Q: What does DFT (LDA) give for AuGaTe$_2$ (P3m1) ((0001) plane strained biaxially by -2%)?
A: The (0001) out-of-plane strain is 1.812 %.

Task: estimate the PBE+D3(BJ) result for Sn (Fd$\bar{3}$m) (external pressure of 8 GPa).
Answer: modulus of rigidity (Hill average) 21.90 GPa, Hill Young's modulus E$_H$ 59.94 GPa, elastic stiffness coefficient c$_{11}$ 95.06 GPa, elastic stiffness coefficient c$_{12}$ 66.36 GPa and elastic stiffness coefficient c$_{44}$ 29.08 GPa
As measured, Sn (Fd-3m) at ambient pressure has a C11 of 69 GPa (semiconducting form). As measured, Sn (I41/amd) at ambient pressure has a shear modulus of 19 GPa (single crystal) and a Young's modulus of 53.94 GPa (polycrystal, 298 K). As measured, Sn (diamond, Fd-3m) at ambient pressure has a C12 of 29 GPa. As measured, Sn (gray tin (α), Fd-3m) at ambient pressure has a C44 of 36 GPa (single crystal).